We ran LDA on Cs2K2Ag2SbBi (Pm, #6) (remark: doubtful: it includes the strain energy of another functional's geometry) and found that its formation enthalpy is -0.32 eV/atom.
We ran PBE on WAl5 (P6322, #182) and found that its unit-cell parameter a is 4.912 Å and its lattice constant c is 8.881 Å.